monoclinic BiSc<sub>6</sub>Sb<sub>3</sub>Te<sub>2</sub> [C2] was studied in PET-OMat-S (machine-learned potential), where its formation energy from the elements equals -0.97 eV/atom.

tetragonal Sr<sub>2</sub>OTe [P4/nmm] was studied in r²SCAN (remark: without LO-TO splitting), where its top zone-centre optical mode equals 395 1/cm.

trigonal ZnHg<sub>2</sub>Pb<sub>3</sub>S<sub>6</sub> [P3m1] was studied in LDA, where its cell volume per atom equals 27.2 Å³/atom.

Within rSCAN, A15 Nb<sub>3</sub>Sb (at p = 4 GPa) (remark: doubtful) is found to have a near-Fermi-level density of states (DOS, window half-width ≈ 0.2 eV) of 0.486 states/eV per atom.

Within TM, cubic RhVSb [F-43m] (at p = 2.5 GPa) is found to have a calculated E<sub>gap</sub> of 0.00 eV.

Within PBEsol, monoclinic Na<sub>3</sub>Fr<sub>2</sub>Cl<sub>5</sub> [C2/m] is found to have a bulk modulus K of 19 GPa.

Within r2SCAN+SOC, cubic Cu<sub>2</sub>As [Fm-3m] is found to have a near-Fermi-level density of states (DOS, window half-width ≈ 0.2 eV) of 0.388 states/eV per atom, an average band velocity magnitude at E<sub>F</sub> of 8.080 10⁵ m/s, a polarization-averaged intraband plasma energy of 6.770 eV and an orientation-averaged ρλ product of 9.076 10⁻¹⁶ Ω m².

trigonal Au<sub>2</sub>V<sub>4</sub>CN [P-3m1] was studied in N12, where its cell volume per atom equals 12.0 Å³/atom.

Within PET-MAD-S 1.6 (machine-learned potential), BaTeI [Immm] (remark: without LO-TO splitting) is found to have a top zone-centre optical mode of 180 1/cm.

Within PET-OMat-S+D3(BJ) (machine-learned potential), HgBe5S3Se3 [P3m1] is found to have a lowest optical phonon frequency at Γ (imaginary shown as negative) of 28.14 1/cm.

orthorhombic GaNi<sub>4</sub>Sc [Cmmm] was studied in PBEsol, where its lowest optical phonon frequency at Γ (imaginary shown as negative) equals 81.87 1/cm, its λ<sub>e</sub>-ph equals 0.205 and its electron MFP at room temperature equals 9.573 nm.

trigonal ordered Ti<sub>1.5</sub>Zr<sub>0.5</sub>CAs [P3m1] was studied in HSE06, where its near-Fermi-level density of states (DOS, window half-width ≈ 0.2 eV) equals 0.528 states/eV per atom.

orthorhombic VNb<sub>2</sub>Ta<sub>4</sub> [Cmmm] was studied in PBEsol, where its cell volume per atom equals 17.3 Å³/atom.

Within HSE06, CoTaO3 [R-3] is found to have a calculated E<sub>gap</sub> of 1.89 eV.

Within r²SCAN, trigonal Zr<sub>3</sub>Se<sub>4</sub>Te<sub>2</sub> [P-3m1] (remark: doubtful: it includes the strain energy of another functional's geometry) is found to have a formation energy from the elements of -1.40 eV/atom.

Within r²SCAN, trigonal ordered Sn<sub>0.0625</sub>Ge<sub>0.75</sub>Si<sub>0.1875</sub> [P3m1] ((0001) in-plane biaxial strain of +3%) is found to have an energy difference ΔE with respect to the unstrained lattice of 21.60 meV atom⁻¹ and an average in-plane stress (tensile positive) of 4.770 GPa.

trigonal TlSiS<sub>3</sub> [P-31m] ((0001) in-plane biaxial strain of +0.5%) was studied in rVV10 (remark: without LO-TO splitting), where its top zone-centre optical mode equals 488 1/cm.

Within HSE06, tetragonal ordered NaMg<sub>0.5</sub>Cd<sub>0.5</sub>As [P-4m2] is found to have a calculated E<sub>gap</sub> of 1.06 eV.

Within PBEsol, tetragonal AlCu<sub>2</sub>W [P4mm] is found to have a stiffness matrix element C13 of 161.4 GPa, a stiffness matrix element C33 of 200.8 GPa, a stiffness matrix element C44 of 131.4 GPa, a polarization-averaged intraband plasma energy of 5.058 eV, an in-plane Drude plasma frequency of 5.417 eV and a ħω_p,c of 4.248 eV.

Within r2SCAN+SOC, tetragonal Ru<sub>2</sub>MgB<sub>2</sub> [P4/mbm] is found to have a near-Fermi-level density of states (DOS, window half-width ≈ 0.2 eV) of 0.380 states/eV per atom.

tetragonal AuF [I4/mmm] was studied in v2-sregTM, where its near-Fermi-level density of states (DOS, window half-width ≈ 0.2 eV) equals 1.007 states/eV per atom and its average band velocity magnitude at E<sub>F</sub> equals 1.873 10⁵ m/s.

monoclinic Zn<sub>3</sub>Hg<sub>3</sub>SeS<sub>3</sub>Te<sub>2</sub> [Cm] was studied in LDA (remark: doubtful: it includes the strain energy of another functional's geometry), where its energy of mixing ΔE<sub>mix</sub> (reference states: Hg<sub>3</sub>Zn<sub>3</sub>Se<sub>4</sub>Te<sub>2</sub> and Hg<sub>3</sub>Zn<sub>3</sub>S<sub>4</sub>Te<sub>2</sub>, both in space group Cm) equals 0.051 meV atom⁻¹.

trigonal ordered ZrS<sub>0.5</sub>Se<sub>0.5</sub>Te [P3m1] (at p = 0.5 GPa) was studied in HSE06+D3(BJ), where its calculated E<sub>gap</sub> equals 0.00 eV.

Within PET-OMat-S (machine-learned potential), rhombohedral Ni<sub>3</sub>IrTi<sub>2</sub> [R-3m] (remark: without LO-TO splitting) is found to have a top zone-centre optical mode of 395 1/cm.